With SevenNet-0 (machine-learned potential), we obtain for Cu15 Pd1 [P-6m2, no. 187] an elastic constant C44 of 39.62 GPa, a Poisson's ratio (Hill average) of 0.367, a longitudinal speed of sound in a polycrystal of 4.766 km/s, a transverse speed of sound in a polycrystal of 2.187 km/s and an elastic Debye temperature of 319.8 K. With PET-OMat-S (machine-learned potential), we obtain for Ag4 Bi1 Cs4 Sb3 Tl4 [R3m, no. 160] an elastic constant C44 of 8.11 GPa, a Poisson's ratio (Hill average) of 0.286, a longitudinal speed of sound in a polycrystal of 2.176 km/s, a transverse speed of sound in a polycrystal of 1.191 km/s and an elastic Debye temperature of 117.4 K. Calculations on Al2 Ga3 In1 N6 [R3, no. 146] with PET-OMat-S (machine-learned potential) yield an elastic constant C44 of 89.89 GPa, a Poisson's ratio (Hill average) of 0.243, a Vickers hardness (empirical estimate) of 15.41 GPa, a longitudinal speed of sound in a polycrystal of 7.513 km/s, a transverse speed of sound in a polycrystal of 4.375 km/s and an elastic Debye temperature of 631.4 K. With HSEsol, we obtain for Heusler Co2FeGe [Fm-3m, no. 225] an elastic constant C44 of 148.0 GPa, a largest spin moment on one atom of 3.292 μB, a Poisson's ratio (Hill average) of 0.278, a longitudinal speed of sound in a polycrystal of 6.410 km/s, a transverse speed of sound in a polycrystal of 3.555 km/s and an elastic Debye temperature of 524.9 K. With EAM (force field), we obtain for Co2 Ni1 Pd2 [I4mm, no. 107] an elastic constant C44 of 87.47 GPa, a Poisson's ratio (Hill average) of 0.357, a longitudinal speed of sound in a polycrystal of 4.917 km/s, a transverse speed of sound in a polycrystal of 2.321 km/s and an elastic Debye temperature of 333.3 K. Calculations on VSi4C5 [R3m] with MACE-MPA-0 (machine-learned potential) yield an elastic constant C44 of 85.24 GPa, a Poisson's ratio (Hill average) of 0.265, a longitudinal speed of sound in a polycrystal of 9.896 km/s, a transverse speed of sound in a polycrystal of 5.594 km/s and an elastic Debye temperature of 838.1 K. Calculations on Au1 C1 N1 [R3m, no. 160] with vdW-DF-C09 yield an elastic constant C44 of -1.43 GPa. With MACE-MPA-0 (machine-learned potential), we obtain for Ag1 Hf1 Ti1 [I4mm, no. 107] an elastic constant C44 of 66.41 GPa, a Poisson's ratio (Hill average) of 0.315, a longitudinal speed of sound in a polycrystal of 4.160 km/s, a transverse speed of sound in a polycrystal of 2.162 km/s and an elastic Debye temperature of 270.2 K.